DFT results

[DFT (PBE)] LiPt6Pd (P4/mmm), Cd dopant on a Li site, 1 in 4: density of states within about 0.4 eV of the Fermi level = 1.095 states/eV per atom
[DFT (PBE)] Ti4C3 (R-3m), Cd dopant on a Ti site (site 2 of 2), 1 in 16: density of states within about 0.4 eV of the Fermi level = 0.579 states/eV per atom
[revPBE] TiCu (P4/nmm), neutral Ti-on-Cu antisite defect, under -1.5% of biaxial strain in the (001) plane, 32-atom cell: density of states within about 0.4 eV of the Fermi level = 0.728 states/eV per atom
[LAK] perovskite-type LaRh3B (remark: doubtful): density of states within about 0.4 eV of the Fermi level = 0.543 states/eV per atom